Relaxed structures from a DFT study of these cases:
- a Ga dangling bond (backed by three N) with added NH2 near the interface of SiO2 on the polar faces of GaN
- a Ga dangling bond (backed by three N) near the interface of SiO2 on the polar faces of GaN

They can include metastable forms and reference structures, such as a clean host or a free molecule. Learned potentials proposed many of the starting structures, and made any amorphous part.

A periodic cell (Ga79H7N76O73Si33, charge +1, net moment 1 μB), relaxed in HSE06:
268
Lattice="11.4786 0 0 -0.4415 11.4701 0 0.483 -0.349 25.1699" pbc="T T T"
N 8.451 7.243 0.517
N 2.293 8.884 0.453
N 4.584 11.146 0.613
N 9.37 4.222 0.713
N 3.212 5.771 0.727
N 0.108 6.517 0.73
N 5.402 8.046 0.7
N 6.237 4.918 0.755
N 10.701 9.6 0.837
N 1.88 0.496 0.861
N 10.302 1.226 0.917
N 7.183 1.962 0.905
N 0.998 3.508 0.861
N 7.711 10.382 0.852
N 4.097 2.76 0.974
Ga 4.063 9.383 1.222
Ga 3.711 0.92 1.349
Ga 8.001 5.472 1.265
Ga 1.869 7.098 1.27
Ga 10.244 7.773 1.257
Ga 7.188 8.58 1.328
Ga 1.018 10.126 1.324
Ga 6.749 0.148 1.381
Ga 8.963 2.47 1.435
Ga 2.751 4.034 1.442
Ga 11.11 4.778 1.367
Ga 4.985 6.238 1.376
Ga 0.553 1.742 1.498
Ga 5.866 3.223 1.526
Ga 9.444 10.925 1.493
N 4.075 9.355 3.227
N 6.735 0.159 3.345
N 3.667 0.931 3.334
N 11.131 4.766 3.329
N 8.042 5.538 3.262
N 4.967 6.295 3.32
N 1.881 7.085 3.258
N 10.235 7.815 3.252
N 7.172 8.573 3.285
N 1.008 10.107 3.29
N 0.569 1.72 3.421
N 8.934 2.479 3.39
N 5.852 3.232 3.441
N 2.752 4.02 3.378
N 9.402 10.884 3.42
Ga 0.104 6.564 3.902
Ga 8.491 7.301 3.933
Ga 5.395 8.087 3.919
Ga 2.333 8.851 3.93
Ga 10.726 9.579 3.942
Ga 1.899 0.419 3.952
Ga 10.272 1.212 4.007
Ga 7.173 1.94 4
Ga 4.069 2.72 3.997
Ga 0.984 3.516 3.993
Ga 9.358 4.281 3.954
Ga 6.297 5.037 3.974
Ga 3.198 5.813 3.951
Ga 7.617 10.355 3.958
Ga 4.528 11.118 3.954
N 1.883 0.424 5.909
N 7.153 1.955 5.94
N 0.981 3.505 5.931
N 9.353 4.287 5.911
N 6.281 5.044 5.928
N 3.205 5.808 5.907
N 0.106 6.566 5.888
N 8.487 7.32 5.907
N 5.402 8.087 5.9
N 2.333 8.858 5.903
N 10.728 9.597 5.906
N 7.611 10.364 5.918
N 4.526 11.126 5.926
N 10.268 1.207 5.957
N 4.062 2.735 5.953
Ga 3.637 0.936 6.542
Ga 0.577 1.709 6.54
Ga 8.918 2.492 6.515
Ga 5.842 3.256 6.547
Ga 2.737 4.034 6.545
Ga 11.129 4.773 6.518
Ga 1.88 7.074 6.516
Ga 10.251 7.831 6.53
Ga 7.162 8.591 6.549
Ga 1.005 10.126 6.543
Ga 9.387 10.868 6.512
Ga 6.735 0.171 6.555
Ga 8.031 5.546 6.571
Ga 4.962 6.309 6.569
Ga 4.092 9.35 6.566
N 8.898 2.495 8.444
N 6.742 0.181 8.519
N 3.632 0.947 8.502
N 0.59 1.699 8.499
N 5.832 3.269 8.503
N 2.71 4.052 8.492
N 11.123 4.757 8.471
N 8.008 5.545 8.54
N 4.962 6.307 8.548
N 1.886 7.078 8.472
N 10.237 7.848 8.516
N 7.159 8.604 8.522
N 1.013 10.143 8.525
N 9.398 10.869 8.466
N 4.098 9.353 8.558
Ga 10.247 1.226 8.985
Ga 0.116 6.543 9.014
Ga 7.151 1.988 9.123
Ga 4.041 2.77 9.053
Ga 0.966 3.487 9.145
Ga 9.35 4.254 9.102
Ga 8.452 7.32 9.144
Ga 2.306 8.844 9.127
Ga 10.734 9.641 9.119
Ga 7.647 10.386 9.145
Ga 4.529 11.175 9.114
Ga 1.899 0.444 9.201
Ga 6.249 5.02 9.234
Ga 3.193 5.804 9.178
Ga 5.43 8.064 9.198
N 10.217 1.245 10.864
N 3.986 2.813 10.942
N 0.106 6.561 10.938
N 9.334 4.236 11.026
N 7.116 1.995 11.08
N 0.904 3.446 11.134
N 3.175 5.818 11.138
N 2.329 8.841 11.106
N 7.719 10.41 11.097
N 4.514 11.187 11.105
N 8.458 7.324 11.152
N 5.447 8.088 11.228
N 10.789 9.616 11.163
N 1.933 0.453 11.276
N 6.214 5.005 11.262
Ga 10.256 7.814 11.37
Ga 4.101 9.383 11.46
Ga 0.428 1.614 11.649
Ga 11.081 4.788 11.614
Ga 9.503 10.986 11.638
Ga 6.78 0.201 11.694
Ga 3.748 1.101 11.727
Ga 8.91 2.458 11.664
Ga 5.718 3.163 11.722
Ga 1.827 7.056 11.669
Ga 2.685 4.01 11.774
Ga 8.035 5.482 11.76
Ga 7.226 8.677 11.878
Ga 1.077 10.12 11.927
Ga 4.905 6.302 11.96
O 10.974 0.32 13.133
O 4.876 2.088 13.197
H 2.654 3.959 13.306
O 11.02 5.385 13.332
O 6.657 -0.101 13.439
O 9.034 2.038 13.426
O 8.368 5.286 13.508
N 1.307 6.924 13.537
O 7.372 8.985 13.663
O 1.475 9.727 13.664
O 4.796 6.345 13.792
H 0.647 7.549 13.988
Si 9.878 0.932 14.236
H 1.634 6.21 14.192
Si 9.744 5.36 14.317
Si 7.078 10.407 14.39
O 8.517 11.144 14.707
Si 4.965 2.437 14.808
O 6.116 3.594 14.901
O 3.177 8.047 14.883
Si 2.411 9.487 14.952
O 3.57 10.615 14.952
Si 3.988 6.659 15.15
O 9.763 6.72 15.234
O 3.504 2.946 15.291
O 9.931 4.117 15.303
O 2.814 5.499 15.343
O 10.689 1.603 15.46
O 5.381 1.2 15.74
O 6.123 10.28 15.706
O 0.951 3.545 15.762
Si 2.491 4.013 15.957
O 7.485 5.742 16.013
Si 4.741 11.082 15.988
Si 10.897 3.095 16.07
Si 6.849 4.238 16.206
O 1.552 9.503 16.298
Si 8.648 6.842 16.406
O 4.84 6.765 16.544
O 8.295 8.42 16.622
O 7.892 3.175 16.817
O 10.538 9.829 16.864
O 5.663 4.425 17.295
O 2.71 4.097 17.521
Si 0.526 9.56 17.526
Si 9.061 9.57 17.492
O 4.219 10.786 17.483
O 10.383 3.109 17.617
O 8.133 10.882 17.699
O 9.205 6.368 17.85
Si 5.337 5.906 17.867
Si 8.829 3.083 18.146
O 0.571 8.146 18.331
O 0.953 10.781 18.511
O 6.685 6.387 18.664
O 8.538 1.718 18.932
Si 2.808 4.847 18.931
O 4.127 5.798 18.925
Si 4.871 -0.224 19.027
Si 8.011 0.202 19.022
O 9.416 9.114 19.008
O 6.425 0.155 19.145
O 8.41 4.301 19.138
Si 8.213 5.91 19.055
O 1.513 5.777 19.178
O 4.026 1.135 19.291
Si 1.03 7.257 19.612
Si 1.204 -0.162 20.042
O 2.933 3.63 19.955
O 4.001 10.014 20.006
O 1.673 1.367 20.276
Si 3.148 2.073 20.29
O 2.299 7.99 20.279
Si 9.467 10.038 20.348
O 8.658 6.589 20.439
O 8.142 10.947 20.356
O 10.691 11.088 20.416
O 11.278 7.056 20.664
Si 2.861 9.346 20.956
O 1.648 10.409 21.04
Si 9.818 7.317 21.302
O 9.575 8.908 21.475
O 3.959 2.188 21.675
O 5.356 0.059 22.349
O 3.24 8.946 22.488
Si 4.833 1.491 22.819
O 9.658 6.744 22.833
O 5.738 8.979 23.421
O 4.923 4.511 23.512
O 1.121 7.671 23.534
O 6.032 2.268 23.587
O 9.777 2.258 23.635
O 11.065 4.61 23.563
O 2.33 5.071 23.572
O 8.36 4.439 23.652
O 6.975 6.591 23.668
O 7.786 -0.225 23.828
O 1.119 1.211 23.753
O 4.274 6.941 23.821
Si 2.286 8.724 23.798
O 8.335 8.661 23.821
Ga 5.604 10.716 23.787
O 9.909 10.679 23.846
Ga 0.765 5.919 23.936
Si 8.529 7.075 23.942
O 1.645 10.224 23.889
O 3.699 1.049 23.963
Ga 6.6 4.031 23.968
Ga 10.851 0.921 24.108
Si 9.789 3.796 24.058
Si 3.777 5.413 24.098
Si 5.736 7.582 24.099
Si 2.31 0.301 24.271
Si 8.444 10.19 24.252
H 1.491 3.107 25.008
H 11.13 9.373 24.992
H 7.636 1.58 25.051
H 4.659 2.433 25.129

A periodic cell (Ga79H7N76O73Si33, charge +1, net moment 1 μB), relaxed in HSE06:
268
Lattice="11.4786 0 0 -0.4415 11.4701 0 0.483 -0.349 25.1699" pbc="T T T"
N 2.302 8.861 0.45
N 8.456 7.219 0.517
N 4.59 11.125 0.617
N 9.377 4.198 0.711
N 3.22 5.746 0.725
N 0.116 6.494 0.728
N 5.408 8.023 0.699
N 6.244 4.893 0.754
N 10.707 9.576 0.835
N 1.886 0.472 0.858
N 10.308 1.202 0.916
N 7.191 1.938 0.909
N 1.005 3.481 0.86
N 7.716 10.363 0.857
N 4.104 2.734 0.976
Ga 4.07 9.36 1.223
Ga 8.008 5.446 1.265
Ga 1.878 7.075 1.269
Ga 10.251 7.748 1.256
Ga 7.194 8.558 1.328
Ga 1.026 10.101 1.32
Ga 6.754 0.125 1.389
Ga 3.715 0.895 1.356
Ga 8.971 2.445 1.438
Ga 2.758 4.008 1.44
Ga 11.118 4.753 1.366
Ga 4.993 6.214 1.375
Ga 0.559 1.716 1.501
Ga 5.873 3.198 1.528
Ga 9.451 10.902 1.495
N 10.243 7.786 3.25
N 4.082 9.328 3.228
N 3.67 0.901 3.339
N 11.138 4.736 3.327
N 8.049 5.508 3.26
N 4.976 6.267 3.319
N 1.89 7.058 3.257
N 7.18 8.546 3.284
N 1.014 10.08 3.287
N 6.742 0.131 3.351
N 0.575 1.689 3.424
N 8.942 2.449 3.393
N 5.858 3.203 3.444
N 2.758 3.99 3.376
N 9.409 10.856 3.421
Ga 3.206 5.782 3.947
Ga 0.112 6.534 3.9
Ga 8.497 7.271 3.931
Ga 5.404 8.06 3.919
Ga 2.34 8.826 3.929
Ga 10.733 9.551 3.941
Ga 1.903 0.388 3.959
Ga 10.279 1.181 4.016
Ga 7.181 1.911 4.004
Ga 4.074 2.69 3.999
Ga 0.991 3.485 3.993
Ga 9.365 4.252 3.956
Ga 6.305 5.008 3.975
Ga 7.627 10.326 3.964
Ga 4.535 11.089 3.957
N 1.885 0.389 5.918
N 7.161 1.923 5.944
N 0.987 3.47 5.93
N 9.358 4.252 5.912
N 6.29 5.01 5.927
N 3.215 5.771 5.901
N 0.116 6.53 5.884
N 8.492 7.284 5.9
N 5.412 8.057 5.899
N 2.339 8.834 5.9
N 10.736 9.564 5.9
N 7.623 10.33 5.924
N 4.533 11.096 5.928
N 10.275 1.171 5.968
N 4.065 2.701 5.955
Ga 3.641 0.901 6.546
Ga 8.927 2.458 6.522
Ga 5.847 3.223 6.546
Ga 2.74 4.001 6.547
Ga 11.134 4.736 6.515
Ga 1.895 7.045 6.5
Ga 10.256 7.799 6.522
Ga 9.401 10.828 6.529
Ga 6.744 0.136 6.556
Ga 0.583 1.678 6.551
Ga 8.04 5.515 6.575
Ga 4.972 6.278 6.562
Ga 7.174 8.555 6.555
Ga 4.101 9.318 6.564
Ga 1.004 10.09 6.558
N 1.913 7.049 8.446
N 6.752 0.141 8.519
N 3.631 0.906 8.507
N 0.595 1.67 8.516
N 8.907 2.455 8.454
N 5.831 3.231 8.501
N 2.707 4.015 8.498
N 11.125 4.716 8.468
N 8.015 5.511 8.545
N 4.974 6.274 8.537
N 10.244 7.805 8.489
N 7.178 8.562 8.527
N 1.004 10.1 8.545
N 9.419 10.816 8.486
N 4.112 9.319 8.556
Ga 10.254 1.178 8.995
Ga 0.132 6.519 8.965
Ga 7.153 1.95 9.117
Ga 4.04 2.731 9.053
Ga 9.352 4.22 9.104
Ga 2.319 8.812 9.118
Ga 7.659 10.345 9.149
Ga 4.537 11.14 9.111
Ga 1.896 0.403 9.21
Ga 0.962 3.459 9.163
Ga 6.252 4.984 9.224
Ga 3.207 5.769 9.161
Ga 8.484 7.285 9.168
Ga 5.448 8.028 9.192
Ga 10.734 9.559 9.176
N 10.22 1.189 10.874
N 3.973 2.769 10.944
N 0.179 6.524 10.85
N 9.331 4.206 11.044
N 7.112 1.959 11.07
N 3.205 5.775 11.12
N 2.351 8.814 11.101
N 7.727 10.371 11.101
N 4.521 11.155 11.103
N 0.882 3.432 11.191
N 6.199 4.96 11.246
N 8.478 7.271 11.159
N 5.467 8.053 11.223
N 10.783 9.5 11.235
N 1.922 0.413 11.285
Ga 4.123 9.349 11.454
Ga 8.908 2.414 11.647
Ga 11.07 4.822 11.572
Ga 1.865 7.02 11.615
Ga 10.297 7.632 11.577
Ga 6.789 0.164 11.688
Ga 3.74 1.054 11.721
Ga 0.418 1.576 11.682
Ga 5.712 3.122 11.714
Ga 9.519 10.918 11.653
Ga 2.693 3.984 11.777
Ga 8.004 5.447 11.753
Ga 7.253 8.632 11.876
Ga 1.075 10.067 11.928
Ga 4.919 6.274 11.954
O 10.641 5.979 13.056
O 10.974 0.328 13.153
O 4.879 2.068 13.2
H 2.673 3.964 13.313
O 6.657 -0.142 13.432
O 8.979 2.007 13.413
O 8.188 5.296 13.54
N 1.367 6.882 13.501
O 7.401 8.959 13.664
O 1.478 9.711 13.674
O 4.795 6.373 13.787
H 0.8 7.579 13.97
H 1.647 6.138 14.148
Si 9.851 0.935 14.23
Si 9.597 5.542 14.245
Si 7.087 10.379 14.386
O 8.519 11.133 14.715
Si 4.971 2.426 14.805
O 6.075 3.628 14.889
O 3.151 8.042 14.902
O 10.131 4.229 14.987
Si 2.409 9.496 14.967
O 3.575 10.617 14.968
Si 3.989 6.667 15.148
O 3.519 2.917 15.323
O 2.841 5.484 15.335
O 9.646 6.806 15.261
O 10.633 1.672 15.437
O 5.424 1.196 15.731
O 0.99 3.539 15.691
O 6.129 10.256 15.701
Si 10.907 3.189 15.943
Si 2.513 4.006 15.956
O 7.407 5.814 16.029
Si 4.763 11.08 15.987
Si 6.803 4.293 16.18
O 1.546 9.535 16.31
Si 8.552 6.92 16.442
O 4.824 6.781 16.551
O 7.919 3.27 16.722
O 8.219 8.493 16.663
O 10.521 9.838 16.853
O 5.644 4.438 17.305
O 10.368 3.308 17.477
O 2.659 4.114 17.528
Si 0.506 9.572 17.527
Si 9.044 9.626 17.498
O 4.257 10.8 17.491
O 8.134 10.948 17.684
Si 5.308 5.922 17.877
O 9.152 6.435 17.86
Si 8.84 3.173 18.062
O 0.551 8.148 18.311
O 0.92 10.785 18.527
O 6.645 6.412 18.687
O 8.591 1.791 18.833
Si 2.778 4.859 18.941
O 4.093 5.814 18.924
Si 4.9 -0.194 19.031
Si 8.032 0.288 18.997
O 9.409 9.182 19.014
O 6.444 0.245 19.144
O 8.39 4.34 19.098
Si 8.178 5.948 19.066
O 1.488 5.791 19.212
O 4.02 1.145 19.287
Si 1.015 7.286 19.61
O 2.935 3.642 19.96
O 4.044 10.032 20.006
Si 1.212 -0.147 20.059
O 2.292 8.034 20.247
O 1.668 1.39 20.269
Si 3.149 2.083 20.292
O 8.17 11.054 20.339
Si 9.458 10.09 20.364
O 8.638 6.608 20.451
O 10.715 11.093 20.479
O 11.258 7.12 20.661
Si 2.889 9.366 20.946
O 1.699 10.453 21.043
Si 9.794 7.353 21.306
O 9.509 8.938 21.477
O 3.966 2.182 21.674
O 5.358 0.045 22.352
O 3.252 8.929 22.472
Si 4.835 1.479 22.819
O 9.66 6.755 22.828
O 5.734 8.962 23.423
O 4.934 4.499 23.505
O 1.14 7.647 23.523
O 9.788 2.241 23.628
O 6.037 2.252 23.587
O 8.368 4.424 23.65
O 11.063 4.602 23.556
O 2.337 5.044 23.571
O 1.122 1.183 23.748
O 6.976 6.571 23.665
O 7.79 -0.243 23.829
O 4.274 6.924 23.82
O 8.323 8.642 23.836
Si 2.304 8.7 23.789
Ga 5.606 10.701 23.791
O 9.909 10.657 23.847
Ga 0.775 5.899 23.935
Si 8.53 7.057 23.945
O 1.662 10.201 23.883
O 3.7 1.037 23.96
Ga 6.607 4.014 23.969
Ga 10.855 0.899 24.109
Si 9.795 3.778 24.055
Si 3.783 5.392 24.097
Si 5.738 7.563 24.099
Si 2.317 0.279 24.268
Si 8.445 10.172 24.259
H 1.499 3.078 25.008
H 11.134 9.35 24.99
H 7.643 1.555 25.054
H 4.668 2.403 25.131

A periodic cell (Ga79H7N76O73Si33), relaxed in HSE06:
268
Lattice="11.4786 0 0 -0.4415 11.4701 0 0.483 -0.349 25.1699" pbc="T T T"
N 8.457 7.242 0.507
N 2.299 8.883 0.455
N 4.59 11.145 0.617
N 9.374 4.221 0.711
N 3.219 5.768 0.729
N 0.115 6.515 0.731
N 5.407 8.044 0.703
N 6.241 4.917 0.755
N 10.707 9.601 0.834
N 7.715 10.379 0.845
N 1.887 0.495 0.86
N 10.306 1.225 0.915
N 7.188 1.959 0.908
N 1.005 3.506 0.86
N 4.104 2.758 0.975
Ga 4.07 9.382 1.233
Ga 8.006 5.472 1.268
Ga 1.876 7.096 1.278
Ga 10.249 7.773 1.259
Ga 7.194 8.578 1.332
Ga 1.024 10.125 1.33
Ga 6.756 0.145 1.391
Ga 3.717 0.919 1.361
Ga 8.967 2.469 1.44
Ga 2.758 4.032 1.447
Ga 11.115 4.775 1.372
Ga 4.992 6.237 1.386
Ga 0.558 1.74 1.502
Ga 5.873 3.223 1.536
Ga 9.446 10.923 1.494
N 10.24 7.814 3.247
N 4.084 9.353 3.233
N 6.743 0.157 3.349
N 3.675 0.931 3.338
N 11.135 4.763 3.327
N 8.045 5.539 3.259
N 4.975 6.296 3.327
N 1.89 7.085 3.257
N 7.178 8.573 3.285
N 1.016 10.107 3.289
N 0.575 1.717 3.42
N 8.938 2.478 3.389
N 5.859 3.235 3.448
N 2.76 4.02 3.378
N 9.405 10.882 3.417
Ga 0.11 6.564 3.906
Ga 8.497 7.301 3.941
Ga 5.405 8.086 3.939
Ga 2.341 8.85 3.94
Ga 10.732 9.58 3.946
Ga 1.907 0.417 3.961
Ga 10.276 1.21 4.013
Ga 7.178 1.938 4.01
Ga 4.076 2.722 4.01
Ga 0.992 3.514 3.996
Ga 9.359 4.282 3.96
Ga 6.305 5.04 3.994
Ga 3.205 5.813 3.961
Ga 7.624 10.351 3.975
Ga 4.536 11.117 3.967
N 1.894 0.423 5.909
N 7.156 1.952 5.943
N 0.993 3.503 5.924
N 9.348 4.288 5.907
N 6.288 5.05 5.944
N 3.213 5.81 5.909
N 0.114 6.564 5.877
N 8.494 7.32 5.901
N 5.415 8.085 5.918
N 2.343 8.859 5.902
N 10.737 9.599 5.896
N 7.618 10.357 5.929
N 4.534 11.126 5.931
N 10.272 1.205 5.954
N 4.07 2.74 5.96
Ga 0.582 1.708 6.54
Ga 8.923 2.491 6.521
Ga 11.131 4.767 6.509
Ga 1.885 7.074 6.525
Ga 10.258 7.833 6.535
Ga 9.399 10.863 6.53
Ga 6.744 0.168 6.572
Ga 3.646 0.938 6.555
Ga 5.851 3.259 6.564
Ga 2.743 4.041 6.563
Ga 8.041 5.559 6.599
Ga 4.962 6.31 6.6
Ga 7.18 8.582 6.586
Ga 4.102 9.35 6.582
Ga 1.011 10.124 6.556
N 8.899 2.487 8.442
N 11.119 4.734 8.437
N 6.751 0.178 8.53
N 3.647 0.956 8.506
N 0.593 1.696 8.485
N 5.845 3.277 8.513
N 2.715 4.067 8.506
N 1.885 7.083 8.466
N 10.253 7.849 8.484
N 1.022 10.144 8.521
N 9.411 10.859 8.472
N 8.021 5.57 8.565
N 4.949 6.309 8.579
N 7.19 8.587 8.559
N 4.113 9.354 8.564
Ga 10.253 1.22 8.987
Ga 0.101 6.528 9.004
Ga 7.157 1.987 9.139
Ga 4.048 2.785 9.068
Ga 0.965 3.485 9.139
Ga 9.352 4.251 9.099
Ga 2.311 8.843 9.133
Ga 4.536 11.176 9.132
Ga 1.906 0.448 9.196
Ga 3.166 5.826 9.233
Ga 8.529 7.333 9.24
Ga 5.45 8.064 9.222
Ga 10.746 9.612 9.159
Ga 7.661 10.38 9.165
Ga 6.26 5.034 9.254
N 10.216 1.247 10.862
N 0.088 6.472 10.864
N 3.996 2.841 10.953
N 9.319 4.221 11.012
N 7.115 1.994 11.096
N 0.912 3.425 11.109
N 2.338 8.858 11.098
N 10.818 9.629 11.143
N 7.73 10.41 11.115
N 4.523 11.191 11.12
N 1.95 0.484 11.236
N 3.114 5.867 11.217
N 8.568 7.339 11.242
N 5.467 8.093 11.244
N 6.215 5.025 11.271
Ga 4.107 9.381 11.474
Ga 0.434 1.615 11.647
Ga 11.079 4.753 11.585
Ga 9.533 10.976 11.616
Ga 6.788 0.197 11.713
Ga 3.752 1.118 11.727
Ga 8.913 2.458 11.671
Ga 5.725 3.179 11.732
Ga 1.697 7.118 11.728
Ga 10.434 7.793 11.722
Ga 2.661 4.023 11.793
Ga 8.055 5.498 11.766
Ga 7.273 8.659 11.895
Ga 1.097 10.163 11.886
Ga 4.885 6.314 11.973
O 11.031 0.357 13.119
N 0.348 7.625 13.144
O 4.861 2.07 13.206
H 2.622 3.876 13.315
O 9.063 2.035 13.436
O 11.024 5.098 13.371
O 6.694 -0.075 13.467
O 8.349 5.164 13.506
O 1.595 9.998 13.645
H 0.173 6.779 13.681
O 7.351 8.979 13.685
O 4.798 6.32 13.8
H 0.506 8.399 13.776
Si 9.921 0.928 14.224
Si 9.727 5.218 14.311
Si 7.119 10.415 14.395
O 3.077 8.018 14.72
O 8.588 11.11 14.665
Si 4.933 2.429 14.814
O 6.091 3.582 14.895
Si 2.463 9.515 14.906
O 3.704 10.537 14.97
Si 3.892 6.649 15.089
O 9.754 6.623 15.182
O 3.473 2.941 15.295
O 2.743 5.493 15.283
O 9.853 4.053 15.395
O 10.69 1.563 15.495
O 5.36 1.208 15.768
O 0.914 3.519 15.805
O 6.226 10.338 15.759
Si 2.448 4.029 15.925
O 7.451 5.748 15.994
Si 4.81 11.081 16.014
Si 10.872 3.054 16.115
Si 6.812 4.247 16.192
O 1.602 9.51 16.261
Si 8.659 6.811 16.359
O 4.736 6.801 16.506
O 8.363 8.406 16.582
O 7.827 3.179 16.849
O 10.59 9.826 16.856
O 5.61 4.464 17.259
O 2.699 4.133 17.49
Si 0.585 9.549 17.496
Si 9.111 9.555 17.47
O 4.257 10.761 17.497
O 10.344 3.066 17.663
O 8.195 10.877 17.702
Si 5.29 5.952 17.812
O 9.188 6.341 17.819
Si 8.781 3.083 18.162
O 0.617 8.132 18.302
O 1.02 10.758 18.496
O 6.655 6.42 18.609
Si 2.816 4.851 18.907
O 4.112 5.832 18.909
Si 4.901 -0.263 19.04
Si 8.039 0.18 19.021
O 8.49 1.719 18.953
Si 8.173 5.923 19.02
O 9.451 9.092 18.99
O 8.362 4.313 19.146
O 6.459 0.082 19.166
O 1.511 5.755 19.201
O 4.074 1.107 19.307
Si 1.029 7.242 19.601
O 2.984 3.619 19.913
Si 1.246 -0.17 20.017
O 4.018 9.975 20.013
O 1.705 1.365 20.242
Si 3.183 2.066 20.271
O 2.279 7.98 20.302
Si 9.507 10.024 20.325
O 8.624 6.615 20.403
O 8.189 10.939 20.353
O 10.732 11.073 20.378
O 11.255 7.04 20.626
Si 2.867 9.33 20.965
O 1.679 10.42 21.043
Si 9.799 7.309 21.272
O 9.599 8.905 21.463
O 3.968 2.191 21.672
O 5.355 0.054 22.354
O 3.247 8.934 22.497
Si 4.836 1.491 22.818
O 9.636 6.731 22.801
O 5.743 8.979 23.428
O 4.925 4.506 23.514
O 1.122 7.672 23.537
O 6.039 2.265 23.584
O 9.791 2.261 23.627
O 8.361 4.431 23.65
O 11.063 4.621 23.56
O 2.336 5.07 23.574
O 6.976 6.592 23.668
O 7.791 -0.226 23.821
O 1.124 1.208 23.751
O 4.28 6.937 23.823
Si 2.29 8.721 23.806
O 8.347 8.661 23.807
Ga 5.607 10.717 23.795
O 9.912 10.682 23.84
Ga 0.772 5.919 23.943
Si 8.532 7.075 23.931
O 1.654 10.224 23.887
O 3.701 1.056 23.961
Ga 6.602 4.027 23.974
Ga 10.856 0.921 24.111
Si 9.793 3.797 24.058
Si 3.782 5.411 24.104
Si 5.739 7.581 24.105
Si 8.449 10.189 24.247
Si 2.317 0.302 24.273
H 1.499 3.105 25.009
H 11.137 9.374 24.99
H 7.637 1.578 25.054
H 4.668 2.428 25.132
